Calculated properties

In experiments on ZrO2 (baddeleyite, P21/c), the size of the birefringence is 0.07 (single crystal, at 589 nm). In experiments on ZrO2 (phase not stated), the refractive index is 2.05 (at 525 nm, approximate, for 500-550 nm) and the electronic permittivity is 4.8 (refractive index squared). monoclinic zirconia (C2/m) was studied in r2SCAN shifted to the HSE06 gap, where its n_∞ equals 1.93, its high-frequency dielectric constant equals 3.74, its optical constant n at 589 nm equals 1.97, its optical anisotropy Δn in the long-wavelength limit equals 0.059, its optical birefringence at 589 nm equals 0.064 and its V-number equals 39. Within r2SCAN+rVV10 shifted to the HSE06 gap, tetragonal AgInMg2Te4 (I-42m) is found to have a n_∞ of 2.57, a high-frequency dielectric constant of 6.59, an optical constant n at 589 nm of 3.00, an optical anisotropy Δn in the long-wavelength limit of 0.028, an optical birefringence at 589 nm of 0.066 and a direct absorption edge (α = 1 μm⁻¹) of 2.08 eV. Within r2SCAN+rVV10 shifted to the HSE06 gap, monoclinic Cl3DyTb (C2/m) is found to have a n_∞ of 2.70, a high-frequency dielectric constant of 7.27, an optical constant n at 589 nm of 2.92, an optical anisotropy Δn in the long-wavelength limit of 0.185, an optical birefringence at 589 nm of 1.947 and a direct absorption edge (α = 1 μm⁻¹) of 1.38 eV. CaCrF5 (C2/c) was studied in r2SCAN+U shifted to the HSE06 gap, where its n_∞ equals 1.47, its high-frequency dielectric constant equals 2.15, its optical constant n at 589 nm equals 1.48, its optical anisotropy Δn in the long-wavelength limit equals 0.038, its optical birefringence at 589 nm equals 0.040 and its V-number equals 73. Within r2SCAN+U shifted to the HSE06 gap, LaFeO3 (Imma) is found to have a n_∞ of 2.24, a high-frequency dielectric constant of 5.03, an optical constant n at 589 nm of 2.32, an optical anisotropy Δn in the long-wavelength limit of 0.055, an optical birefringence at 589 nm of 0.058 and a V-number of 20. Within r2SCAN+rVV10 shifted to the HSE06 gap, orthorhombic Bi2CaCdK2 (Ibam) is found to have a n_∞ of 3.07, a high-frequency dielectric constant of 9.44, an optical constant n at 589 nm of 4.00, an optical anisotropy Δn in the long-wavelength limit of 0.260, an optical birefringence at 589 nm of 0.473 and a direct absorption edge (α = 1 μm⁻¹) of 1.09 eV. Within r2SCAN+rVV10 shifted to the HSE06 gap, Tl4GeS4 (Cc) is found to have a n_∞ of 2.78, a high-frequency dielectric constant of 7.72, an optical constant n at 589 nm of 3.12, an optical anisotropy Δn in the long-wavelength limit of 0.113, an optical birefringence at 589 nm of 0.184 and a direct absorption edge (α = 1 μm⁻¹) of 2.54 eV. Within r2SCAN+U shifted to the HSE06 gap, monoclinic InMoO6Sr2 (P2_1/c) is found to have a n_∞ of 2.16, a high-frequency dielectric constant of 4.66, an optical constant n at 589 nm of 2.35, an optical anisotropy Δn in the long-wavelength limit of 0.052, an optical birefringence at 589 nm of 0.030 and a direct absorption edge (α = 1 μm⁻¹) of 1.93 eV. rhombohedral BLaN2 (R-3c) was studied in r2SCAN shifted to the HSE06 gap, where its n_∞ equals 2.39, its high-frequency dielectric constant equals 5.70, its optical constant n at 589 nm equals 2.49, its optical anisotropy Δn in the long-wavelength limit equals 0.120, its optical birefringence at 589 nm equals 0.138 and its V-number equals 17. TlSn2MoF8 (P-1) was studied in r2SCAN+U shifted to the HSE06 gap, where its n_∞ equals 1.87, its high-frequency dielectric constant equals 3.51, its optical constant n at 589 nm equals 1.95, its optical anisotropy Δn in the long-wavelength limit equals 0.119, its optical birefringence at 589 nm equals 0.184 and its V-number equals 13. monoclinic GdLi4O6Tc (C2) was studied in r2SCAN shifted to the HSE06 gap, where its n_∞ equals 2.11, its high-frequency dielectric constant equals 4.46, its optical constant n at 589 nm equals 2.28, its optical anisotropy Δn in the long-wavelength limit equals 0.254, its optical birefringence at 589 nm equals 1.210 and its direct absorption edge (α = 1 μm⁻¹) equals 1.92 eV. orthorhombic AsO6V2 (P2_12_12_1) was studied in r2SCAN+U shifted to the HSE06 gap, where its n_∞ equals 2.18, its high-frequency dielectric constant equals 4.76, its optical constant n at 589 nm equals 2.34, its optical anisotropy Δn in the long-wavelength limit equals 0.196, its optical birefringence at 589 nm equals 0.285 and its direct absorption edge (α = 1 μm⁻¹) equals 2.46 eV.